Calculated properties

(010) Ca$_2$PdCuAl$_4$ surface (space group #38), d$_{slab}$ = 8.3 Å by vdW-DF2 => density of states within about 0.2 eV of the Fermi level 0.566 states/eV per atom
(110) NbCr surface (space group #221), d$_{slab}$ = 6.5 Å by LDA => density of states within about 0.2 eV of the Fermi level 1.385 states/eV per atom, spin polarisation near the Fermi level 3.11 %, largest spin moment on one atom 1.553 μB
(110) Sc$_3$CuO surface (space group #63), d$_{slab}$ = 12.5 Å by r2SCAN => density of states within about 0.2 eV of the Fermi level 0.811 states/eV per atom
(010) TaRhGe surface (space group #62), d$_{slab}$ = 5.7 Å by TASK => density of states within about 0.2 eV of the Fermi level 0.512 states/eV per atom
(100) Ca$_2$Pt$_2$In surface (space group #15), d$_{slab}$ = 4.8 Å by PBEsol => density of states within about 0.2 eV of the Fermi level 0.517 states/eV per atom
(100) PbTe$_3$ surface (space group #129), d$_{slab}$ = 11.2 Å by PBEsol => density of states within about 0.2 eV of the Fermi level 0.384 states/eV per atom
(001) Hf$_2$ZrCN$_2$ surface (space group #71), d$_{slab}$ = 9.7 Å by HSE06 => density of states within about 0.2 eV of the Fermi level 0.375 states/eV per atom
Cr$_2$Al (space group #164) by WC => density of states within about 0.2 eV of the Fermi level 0.644 states/eV per atom, mean Fermi velocity 3.830 10⁵ m/s
(100) Ni$_3$Cu surface (space group #44), d$_{slab}$ = 6.1 Å by HSE06 => density of states within about 0.2 eV of the Fermi level 0.193 states/eV per atom, spin polarisation near the Fermi level 17.74 %, largest spin moment on one atom 1.028 μB
Ta$_2$WCu (space group #123) by HSE03 => density of states within about 0.2 eV of the Fermi level 0.759 states/eV per atom, mean Fermi velocity 3.341 10⁵ m/s
Y$_2$ScAu (space group #44) by LDA => density of states within about 0.2 eV of the Fermi level 1.084 states/eV per atom, mean Fermi velocity 2.515 10⁵ m/s
(0001) Cr$_3$Fe surface (space group #166), d$_{slab}$ = 6.4 Å by r2SCAN (remark: doubtful) => density of states within about 0.2 eV of the Fermi level 0.778 states/eV per atom, spin polarisation near the Fermi level 3.71 %, largest spin moment on one atom 3.469 μB
(110) ScAu$_2$Al surface (space group #225), d$_{slab}$ = 4.6 Å by r²SCAN+D3(BJ) (remark: doubtful) => density of states within about 0.2 eV of the Fermi level 0.483 states/eV per atom
Ba$_2$Rh (space group #164) by LDA => density of states within about 0.2 eV of the Fermi level 0.595 states/eV per atom, mean Fermi velocity 5.079 10⁵ m/s
Y2TeS (space group P63/mmc), (11-20) surface, 4.0 Å film by HSE06 => density of states within about 0.2 eV of the Fermi level 0.635 states/eV per atom
(10-10) Hf$_3$Co$_2$Au$_3$ surface (space group #189), d$_{slab}$ = 12.0 Å by vdW-DF-C09 => density of states within about 0.2 eV of the Fermi level 0.618 states/eV per atom
SrMgPd, thin (100)-oriented layer, roughly 8 Å in thickness, outermost Pd sites occupied by Au by SCAN+rVV10 (remark: doubtful) => density of states within about 0.2 eV of the Fermi level 0.520 states/eV per atom
(100) Sc$_4$Ga$_2$O surface (space group #139), d$_{slab}$ = 4.2 Å by PBEsol => density of states within about 0.2 eV of the Fermi level 0.854 states/eV per atom
YCo$_2$Zn (space group #160) by HSE06 => density of states within about 0.2 eV of the Fermi level 0.317 states/eV per atom, spin polarisation near the Fermi level 53.05 %, largest spin moment on one atom 1.974 μB
Hf3PtCu2Zn3 (space group P-62m), (10-10) surface, 5.9 Å film by HSE06 => density of states within about 0.2 eV of the Fermi level 0.756 states/eV per atom
(10-10) Hf$_2$As surface (space group #189), d$_{slab}$ = 6.2 Å by r2SCAN => density of states within about 0.2 eV of the Fermi level 0.712 states/eV per atom
(100) Fe$_3$Ni$_2$ surface (space group #53), d$_{slab}$ = 4.0 Å by PBEsol => density of states within about 0.2 eV of the Fermi level 1.153 states/eV per atom, spin polarisation near the Fermi level -65.74 %, largest spin moment on one atom 2.769 μB
SrPdNiZn (space group R3m) by LDA => density of states within about 0.2 eV of the Fermi level 0.446 states/eV per atom, mean Fermi velocity 5.683 10⁵ m/s
(100) YCuAs$_2$ surface (space group #139), d$_{slab}$ = 9.6 Å by HSE06 => density of states within about 0.2 eV of the Fermi level 0.204 states/eV per atom